Compound; Space group; System; Theory; Remark; Result
SrAuP; P-6m2; (11-20) surface, 8.6 Å film; r²SCAN+SOC; -; CBM depth below vacuum 3.09 eV
Au3AgIn5(100) surface; I-4m2, #119; 9.2 Å film; vdW-DF3-opt2; doubtful: it includes the strain energy of another functional's geometry; surface energy γ 0.72 J/m²
Sc5RuNi2; I4/mcm, #140; -; vdW-DF3-opt1; -; density of states within about 0.4 eV of the Fermi energy 0.947 states/eV per atom
LiTcF6; Fm-3m, #225; neutral F vacancy, 32-atom cell, from the pure elements; r²SCAN; -; formation energy E_f 3.95 eV
W2Rh9Zn; P4/mmm, #123; -; PBEsol; -; formation enthalpy -0.26 eV/atom
CdHgTe2; P21/c, #14; two-dimensional crystal, 3 layers; GAM; -; CBM depth below vacuum 4.31 eV
fcc Au; -; substitutional Ag dopant, 6.25% Ag; HSE06; -; density of states within about 0.4 eV of the Fermi energy 0.228 states/eV per atom
PtIn2; I4/mcm; (101) surface, 10.6 Å film; PBEsol; -; electron work function 4.37 eV
ScMnRh2; Fm-3m, #225; Co dopant on a Rh site, 1 in 16; HSEsol; -; "density of states within about 0.4 eV of the Fermi energy 0.326 states/eV per atom; spin polarization P close to the Fermi level -15.43 %; net spin magnetic moment per cell 39.05 μ_B; highest spin magnetic moment among all atomic sites 4.288 μ_B"
AlGa3Ti2O10; Cm, #8; -; r²SCAN; -; formation enthalpy -2.74 eV/atom
V3IrRh; Cmmm, #65; -; r²SCAN; -; Ir–neighbour distance averaged over the 4 closest atoms 2.522 Å
BeAg2SiS4; I-4; Ge substituting for Si, 1 in 5; HISS; -; "calculated largest energy gap near the Fermi level 3.707 eV; calculated electronic gap between occupied and empty levels 3.707 eV"
Tl2HgSe2; P21/c; neutral Hg interstitial, 30-atom cell; PBEsol; -; calculated electronic gap between occupied and empty levels 0.000 eV
MnCoGe; P63/mmc, #194; -; PBEsol; -; volume per atom 11.7 Å^3/atom
In2Al2S3Se; -; two-dimensional crystal; HSE06@PBE; -; calculated band-gap energy 2.98 eV
SrCa3Pd4Cu2Ge6; Cm, #8; -; PET-OMat-S (machine-learned potential); -; "transverse acoustic velocity vT in polycrystalline form 2.059 km/s; Debye temperature from elastic wave velocities 252.2 K"